DFT results

We ran DFT-PBEsol on FrSrF3 (Pm-3m) and found that its volume is 22 Å³/atom. When LiYPdGe (F-43m) is calculated with SCAN, the volume is 17 Å³/atom. When Ca3SSe2 (P-3m1) is calculated with PET-OMat-S+D3(BJ) (machine-learned potential) (remark: without LO-TO splitting), the highest zone-center phonon is 291 cm-1. When ordered In0.8Ga0.2P0.8As0.2 (I-4m2) (under 2 GPa pressure) is calculated with PET-OMat-S (machine-learned potential), the volume is 25 Å³/atom. When AgBaAs (P-6m2) is calculated with DFT-PBEsol, the density of states within about 0.2 eV of the Fermi level is 0.116 states/eV per atom, the shear modulus (Hill average) is 30.86 GPa, the Young's modulus (Hill average) is 77.51 GPa, the elastic constant C11 is 116.8 GPa, the elastic constant C12 is 44.49 GPa and the elastic constant C13 is 21.89 GPa. When InAlO3 (R3m) is calculated with PBEsol+D3(BJ), the electron effective mass is 0.26 m_e. When MgMnCo2 (P4/mmm) is calculated with DFT-PBEsol, the volume is 12 Å³/atom. We ran r²SCAN+rVV10 on NiSnSeS2 (C2/m) and found that its volume is 23 Å³/atom. We ran DFT-HSE06 on Na2MgZrSe4 (P2/m) and found that its calculated smallest direct gap is 1.505 eV. When Ta2IrAl3 (P63/mmc) is calculated with SevenNet-l3i5 (machine-learned potential), the elastic constant C44 is 53.93 GPa, the Poisson's ratio (Hill average) is 0.357, the longitudinal speed of sound in a polycrystal is 4.814 km/s, the transverse speed of sound in a polycrystal is 2.268 km/s and the elastic Debye temperature is 304.3 K. When K2MnCl5Br (I4mm) is calculated with r²SCAN+rVV10, the magnetic moment is 0.3 μB/atom. We ran DFT (LDA) on W2MoS6 (Cm) and found that its calculated band gap is 0.9 eV. We ran PET-OMat-S (machine-learned potential) on Hf2ZrGa3 (Cmmm) and found that its formation energy is -0.4 eV/atom. We ran evGW0@PBEsol on YTeBr (Pmmn) (+1% (001) biaxial strain) and found that its calculated band gap is 2.6 eV. We ran DFT-r2SCAN on cobalt monoaluminide (P4/mmm) and found that its calculated band gap is 0.0 eV. Experimentally, CoAl (Pm-3m) has a band gap of 0 eV (metallic, no gap). When CsRb2KF4 (Imm2) is calculated with DFT-PBEsol, the volume is 23 Å³/atom. We ran HISS on ordered MgS0.25Te0.5Se0.25 (Pm) and found that its electron effective mass is 0.25 m_e. We ran DFT-PBEsol on FrAgCu2TeSe (C2/m) (2 + 2 superlattice) and found that its formation energy is -0.3 eV/atom. We ran DFT-PBEsol on BeCdSe2 (Pmc21) (remark: without LO-TO splitting) and found that its highest zone-center phonon is 519 cm-1. When aluminium monoxycarbide (R-3m) is calculated with DFT-r2SCAN, the lowest optical phonon at the zone centre (negative if imaginary) is 156.3 cm⁻¹, the mean lattice thermal conductivity at 300 K is 15.19 W/(m K), the lattice thermal conductivity across the c axis at 300 K is 15.79 W/(m K), the lattice thermal conductivity along the c axis at 300 K is 14.01 W/(m K) and the mean lattice thermal conductivity at 300 K with a single isotope of each element is 15.21 W/(m K). We ran DFT-r2SCAN on CuInSb (P3m1) and found that its formation energy is 0.1 eV/atom. When Sr3Sc2Cu2O5Se2 (I4/mmm) is calculated with MACE-MPA-0+D3(BJ) (machine-learned potential) (remark: without LO-TO splitting), the highest zone-center phonon is 729 cm-1. When TiSi2C3 (P3m1) is calculated with DFT-PBEsol (remark: doubtful), the mean electronic relative permittivity is 11.48 and the long-wavelength refractive index (mean over directions) is 3.389. When CdMg6S7 (R3m) is calculated with r²SCAN+rVV10, the hole mass (harmonic mean over directions) is 0.668 m_e.